Calculated properties

* Ru3YLa2Si6 (C2/m): PET-OMat-S (machine-learned potential) GH 30.09 GPa, aggregate Young's modulus Y (VRH) 82.94 GPa, highest Γ-point phonon frequency of the simulation cell 356.3 1/cm, Poisson's ratio (Voigt–Reuss–Hill average) 0.378, polycrystalline longitudinal elastic wave velocity vl 4.999 km s⁻¹, polycrystalline shear wave velocity 2.215 km s⁻¹
* GaCoRe2 (F-43m): MS2 electronic density of states near the Fermi level (within about 0.2 eV) 0.330 states/eV per atom, ⟨vF⟩ 3.602 10⁵ m/s, spin polarization around the Fermi energy 41.96 %, largest single-site spin moment (m_max) 1.580 μB
* WAl2O6 (P-31m): r2SCAN meta-GGA (remark: doubtful) lattice thermal conductivity (κxx + κyy + κzz)/3 at room temperature 22.93 W m-1 K-1, lattice thermal conductivity perpendicular to the c axis at room temperature 21.39 W m-1 K-1, κl,avg (300 K, no isotope scattering) 23.17 W m-1 K-1
* WC-type MoN (P-6m2), +1.2% shear strain between [11-20] and [0001]: PET-OMat-S (machine-learned potential) lowest optical-branch frequency at the BZ center (negative for an imaginary mode) 366.0 1/cm
* Al2InGaPSb3 (Amm2): rev-vdW-DF2 (remark: doubtful: it includes the strain energy of another functional's geometry) formation energy referenced to the Amm2 phases of In3GaPSb3 and Al3GaPSb3 18.44 meV atom⁻¹
* GaPV2O8 (C2/m): DFT (PBEsol) volume 11 Å3/atom
* InMoTiC (P-6m2): PET-OMAD-S (machine-learned potential) lowest optical-branch frequency at the BZ center (negative for an imaginary mode) 67.48 1/cm
* AlTlSSe (Pm): r²SCAN+D3(BJ) lowest optical-branch frequency at the BZ center (negative for an imaginary mode) 31.87 1/cm
* WSSe (P-3m1), biaxial ε∥ = -2.4%, (0001) plane: PET-OMat-S+D3(BJ) (machine-learned potential) volume 18 Å3/atom
* Mn5Si (R32): optB88-vdW (remark: doubtful: the cell isn't fully relaxed) volume 11 Å3/atom
* MgSrCs2Br6 (Fm-3m): MACE-MPA-0 (machine-learned potential) enthalpy of formation -2.0 eV/atom
* CdNaKO2 (C2/m): MVS (remark: doubtful) hole eff. mass (directional harmonic avg.) 1.202 m0
* Ba4H4AtCl3 (I4mm): SCAN+rVV10 volume 25 Å3/atom
* HfAg2BaSe3S (P1): r2SCAN meta-GGA me* 0.65 m0
* Ag2CaGeS4 (I222): DFT (PBEsol) lowest optical-branch frequency at the BZ center (negative for an imaginary mode) 46.60 1/cm
* HgAu2GeTe4 (I-42m), uniaxial strain ∥ [100]: -1%: DFT (PBEsol) (remark: without LO-TO splitting) maximum zone-center phonon frequency (no LO-TO splitting) 203 1/cm
* Ba2SiAl (R3m): PET-OMAD-S (machine-learned potential) (remark: without LO-TO splitting) maximum zone-center phonon frequency (no LO-TO splitting) 402 1/cm
* CdInF3 (Pm-3m), keeping the InZnF3 lattice: HSE06 hybrid DFT computed Eg 3.8 eV
* Pd5ScP (P4/mmm): DFT (PBEsol) enthalpy of formation -0.8 eV/atom
* Rh2Mn2YLaP4 (C222): r2SCAN meta-GGA (remark: without LO-TO splitting) maximum zone-center phonon frequency (no LO-TO splitting) 432 1/cm
* Ca5SrO6 (C2/m): DFT (PBEsol) Debye temperature (elastic) 607.6 K
* Sn3SSe3Te2 (P3m1), keeping the Pt3SSe3Te2 lattice: BEEF-vdW electronic density of states near the Fermi level (within about 0.2 eV) 0.306 states/eV per atom
* ordered Sn0.125Ge0.625Si0.25 (P3m1): PET-OMat-S (machine-learned potential) (remark: metallic, and in good metals electrons carry most of the heat; the lattice part leaves out scattering by electrons, so may be too high) lattice thermal conductivity (κxx + κyy + κzz)/3 at room temperature 19.18 W m-1 K-1, lattice thermal conductivity perpendicular to the c axis at room temperature 22.95 W m-1 K-1, lattice thermal conductivity in the c direction at room temperature 11.63 W m-1 K-1, κl,avg (300 K, no isotope scattering) 20.99 W m-1 K-1
* Ni2In-type CoMnGe: DFT-LDA magnetic moment per atom 1.0 μB per atom [experimental value: saturation moment per atom 0.92 μB (Ni2In type)]
* SnAg2CdTe4 (I-42m): DFT-LDA volume 32 Å3/atom
* AlPd2Fe2 (R-3m): HSE06 hybrid DFT c44 -9.92 GPa, largest single-site spin moment (m_max) 3.330 μB
* Cu2ScBaGe2 (P-3m1), keeping the BaYCu2Ge2 lattice: HSE06 hybrid DFT electronic density of states near the Fermi level (within about 0.2 eV) 0.344 states/eV per atom
* ordered YInSe1.5S1.5 (Cm): r²SCAN+D3(BJ) me* 0.22 m0
* Na3AuTe2 (R-3c): DFT (PBEsol) c13 10.96 GPa, c33 55.48 GPa, c44 7.52 GPa, Poisson's ratio (Voigt–Reuss–Hill average) 0.312, polycrystalline longitudinal elastic wave velocity vl 2.622 km s⁻¹, polycrystalline shear wave velocity 1.371 km s⁻¹
* Ba2LaFeO6 (Fm-3m): r2SCAN meta-GGA (remark: not the ground state) volume 15 Å3/atom
* Zn4Hg2Se3Te3 (P3m1): PBE0 computed smallest direct gap 0.842 eV
* IrBa (R-3m): HSE06 hybrid DFT volume 36 Å3/atom